First-principles data

## Ni(CH2CHCH) adsorbed on Al/Ni-terminated NiAl(110) precovered with 12.8 Al per nm², 0.94 nm² cell
rev-vdW-DF2 results
work function change on adsorption: -0.31 eV
highest harmonic wavenumber of the adsorbate: 2981 cm-1

## enol Hacac on the unpassivated titanium (0001) surface, coverage 0.84 per nm², intact
r2SCAN+rVV10 results
remark: the slab's magnetism is unchecked; the slab's magnetism is probably much exaggerated; at best metastable, as a reacted form is lower in r2SCAN+rVV10
work function change on adsorption: -0.70 eV
magnitude of the adsorbate's Hirshfeld spin moment: 0.38 μB

## OH adsorbed on bare Al(111), coverage 0.91 per nm², intact
r2SCAN+rVV10 results
work function change on adsorption: -0.44 eV
magnitude of the adsorbate's Hirshfeld spin moment: 0.00 μB

## Al(Me-amd)(CH3) adsorbed on Al-terminated θ-CuAl2(001), Me-amd: N,N'-dimethylacetamidinate
rev-vdW-DF2 results
work function change on adsorption (one adsorbate per 1.46 nm²): -0.34 eV
highest harmonic wavenumber of the adsorbate: 3012 cm-1

## Si2H6 adsorbed on TiN(111), with a full layer of O in the places of the next N, and H on one O in three, coverage 1.08 per nm², intact
r2SCAN+rVV10 results
remark: an idealized termination
work function change on adsorption: 0.14 eV